Formula	Symmetry	System	Functional	Remark	Result
elementary step Ta(CH$_{3}$)$_{3}$(ad) → Ta(CH$_{3}$)$_{2}$(ad) + CH$_{3}$(ad) on ε-TaN(10$\bar{1}$1) terminated by N atoms	-	-	RPBE//rev-vdW-DF2	-	forward barrier E$_{a}$,fwd, referenced to the adsorbed reactant 0.24 eV
pristine monoclinic ZrO$_{2}$($\bar{1}$11)	-	recoil ejection of O from the surface, 10.6 eV O recoil perpendicular to and away from the surface, outermost site, 2 O–Zr surface bonds, cell area 1.33 nm², 0 K, one run	r2SCAN molecular dynamics	-	height gained by the oxygen atom after 4.9 fs 0.54 Å; height gained by the oxygen atom after 10.56 fs 1.07 Å; height gained by the oxygen atom after 16.35 fs 1.51 Å; height gained by the oxygen atom after 24.68 fs 2.03 Å; height gained by the oxygen atom after 34.19 fs 2.54 Å; height gained by the oxygen atom after 44.9 fs 3.05 Å
alpha-Ga$_{2}$O$_{3}$	R$\bar{3}$c, rhombohedral	substitutional C impurity at the Ga site, defect charge +1, C in a relaxed off-site position, scattering by free carriers excluded, 1e20 defects per cm³, mean over crystal directions	HSE06 (partly with r2SCAN force constants) + T-matrix and Boltzmann transport	the same calculation in r2SCAN missed its lab check on dopants that give free carriers	lattice thermal conductivity κ$_{L}$ at room temperature in the mass-only approximation for defect scattering 14.3 W m⁻¹ K⁻¹
methylated amorphous SiO2 (a model of SiOCH), with 2.8 Si-CH3 and 1.4 OH per nm²	-	reaction O-H* + SiH3Cl → O-SiH2Cl* + H2, 1.45 nm² cell	HSE06-D3(BJ)//r2SCAN+rVV10	not checked against measurements; one patch of a glass that a learned potential made; the slab may have a lower form	energy change of reaction from isolated reactants to adsorbed products -1.28 eV; overall energy change of reaction from isolated reactants to isolated products -1.17 eV; desorption energy of the gaseous by-product 0.11 eV